Simulation summary

lithium bismuth antimonide (Li₆BiSb) in No. 123; MACE-MPA-0 (machine-learned potential); formation energy referenced to the Fm3̄m phases of Li₃Sb and Li₃Bi: 2.696 meV/atom
lithium bismuth antimonide (Li₁₂Bi₃Sb) in No. 221; HSE06 (remark: doubtful: it includes the strain energy of another functional's geometry); formation energy referenced to the Fm3̄m phases of Li₃Sb and Li₃Bi: 0.963 meV/atom